Calculated properties

compound & symmetry & case & functional & remark & IP [eV] \\
\hline
GaPt$_2$SbTi$_2$ (101) surface & #122 & outermost layer Pt, subsurface TiSb, Pt and TiGa, from the bulk band edges & HSE06 hybrid DFT & - & 4.8 \\
Ba$_3$Sb$_4$ (100) surface & #43 & outermost layer 2 Sb, subsurface 3 Ba, from the bulk band edges & r²SCAN+rVV10 & - & 3.7 \\
F$_2$O$_2$Sr$_2$ (11$\bar{1}$) surface & #12 & outermost layer F, subsurface O, from the bulk band edges & HSE06 hybrid DFT & - & 5.6 \\
BaFeN$_2$ (130) surface & #64 & outermost layer Ba, subsurface N, Fe, N and Ba, from the bulk band edges & HSE06 hybrid DFT & The ionisation energy lies outside the usual range, so it may be wrong & 2.1 \\
sulvanite-type Cu$_3$NbTe$_4$ (100) surface & - & outermost layer half a layer of Cu, subsurface 2 Te, from the bulk band edges & r²SCAN+rVV10 & - & 4.5 \\
Sc2Si9B36C & Cm & (110) surface, ending in SiB2 over 2 B, from the bulk band edges & HSE06 hybrid DFT & - & 5.9 \\
pyrochlore dysprosium stannate (110) surface & - & outermost layer half a layer of O, subsurface half a layer of DySn, half a layer of O and DySnO$_3$, from the bulk band edges & HSE06 hybrid DFT & 4f levels left out & 7.1 \\
BiGaNi$_2$Zr$_2$ (001) surface & #122 & outermost layer half a layer of Ni, subsurface Zr, from the bulk band edges & HSE06 hybrid DFT & - & 4.4 \\
C$_{13}$H$_{14}$Cl$_2$N$_2$Pb (001) surface & #11 & outermost layer Cl, subsurface 2 H, from the bulk band edges & r²SCAN+rVV10 & - & 5.8 \\
half-Heusler AlLiSi (100) surface & - & outermost layer Si, subsurface LiAl, from the bulk band edges & r2SCAN meta-GGA & - & 4.9 \\
ClO$_4$Sr$_2$V (011) surface & #57 & outermost layer O, subsurface Cl, from the bulk band edges & r2SCAN meta-GGA & - & 7.0 \\
CuNiO$_2$ (100) surface & #12 & outermost layer O, subsurface CuNi, from the bulk band edges & r²SCAN+U & - & 5.1 \\
half-Heusler yttrium platinum antimonide (311) surface & - & outermost layer half a layer of Y, subsurface Pt, from the bulk band edges & HSE06 hybrid DFT & - & 3.4 \\
NbVO4 & C2/m & (001) surface, ending in 2 O over V, from the bulk band edges & HSE06 hybrid DFT & - & 6.1 \\
AuCoS$_2$ (01$\bar{1}$5) surface & #166 & outermost layer half a layer of Au, subsurface S, from the bulk band edges & HSE06 hybrid DFT & - & 5.7 \\
C$_6$CoCs$_2$N$_6$Rb (10$\bar{1}$) surface & #14 & outermost layer N (out of CN$_2$), subsurface CN (out of CN$_2$) and N, from the bulk band edges & r2SCAN meta-GGA & - & 7.6 \\
Ba4P2O & Cmce & (110) surface, ending in half a plane of O over P, from the bulk band edges & HSE06 hybrid DFT & - & 3.2 \\
Cs3TbF6 & Fm-3m & (100) surface, ending in half a plane of Cs over F, from the bulk band edges & HSE06 hybrid DFT & 4f levels left out & 7.8 \\
MgO$_6$SiTe (10$\bar{1}$0) surface & #163 & outermost layer SiO$_2$ (out of SiTeO$_2$), subsurface 2 O, Te (out of SiTeO$_2$) and 2 O, from the bulk band edges & HSE06 hybrid DFT & - & 7.4 \\
α-zinc molybdate (01$\bar{1}$) surface & - & outermost layer O, subsurface 2 O, from the bulk band edges & HSE06 hybrid DFT & - & 8.4 \\
monoclinic zinc diarsenide (001) surface & - & outermost layer ZnAs, subsurface ZnAs and 2 As, from the bulk band edges & r2SCAN meta-GGA & - & 4.6 \\
AgBiCu$_2$F$_8$ (112) surface & #97 & outermost layer F, subsurface F, F, F and AgBiCu$_2$, from the bulk band edges & HSE06 hybrid DFT & - & 7.9 \\
AlGaSb$_2$ (112) surface & #115 & outermost layer AlGaSb2, subsurface AlGaSb2, from the bulk band edges & r²SCAN+rVV10 & - & 4.9 \\
Na3As & P63/mmc & (10-10) surface, ending in half a plane of Na over Na2As, from the bulk band edges & r2SCAN meta-GGA & - & 2.8 \\